DFT results

harmonic transition-state theory on RPBE//rev-vdW-DF2 predicts that the elementary step HCOOH* ⟶ CHOH* + O* on a Ru(10-15) surface precovered with trimethylenemethane, C(CH2)3, at 2.2 nm⁻² (1.35 nm² cell, tmm: trimethylenemethane) (remark: the layer has a lower arrangement that the search missed; counts from the reactant's rearranged layer; the search may have missed a lower arrangement of the layer; any barrier to entering the layer is left out) has a log10 γ (reaction probability per gas-phase collision with the surface, no blocking by the layer, 300 °C) of -7.5.

harmonic transition-state theory on RPBE//rev-vdW-DF2 predicts that the reaction Mo(CH2CHCH2)Cp(CO)2* → MoCp(CO)2* + CH2CHCH2* on Mo(110) precovered with 4.6 O per nm² (1.75 nm² cell) (remark: any barrier to entering the layer is left out; may be too fast, as any rise to the separated fragments isn't counted) has a log10 γ (reaction probability per gas-phase collision with the surface, no blocking by the layer, 300 °C) of 0.0.